| Formula | Space group | System | Method | Minimum principal value of the onsite force-constant tensor Φ_ii of the beryllium atom [eV/Å²] | Intermediate principal on-site spring constant k_mid of beryllium [eV/Å²] | Be self-force constant along the stiffest principal axis [eV/Å²] |
|---|---|---|---|---|---|---|
| ZnInGaO4 | R3m, no. 160 | Be(Ga) center, ordered model, charge +1 | HSE06 | 10.0 | 13.5 | 16.1 |